crystal, system, theory, remark, closest bonding distance of adsorbate Cl to surface Zn [Å], closest bonding distance of adsorbate Si to surface O [Å], "closest H···Cl hydrogen-bonding contact, surface O-H as donor [Å]", "largest Si-Cl bond length change, adsorbed minus free molecule [Å]"
"SiCl4 adsorbed on hydroxylated wurtzite ZnO(10-10), with 3.0 terminal OH, 3.0 bridging OH and 3.0 H2O per nm²", "coverage 0.75 per nm², intact", r2SCAN+rVV10, "partly dissociated, with a bond stretched by over 18%; at best metastable, as a reacted form is lower in r2SCAN+rVV10; a bond of the surface opens", 2.45, 1.75, 2.15, 0.413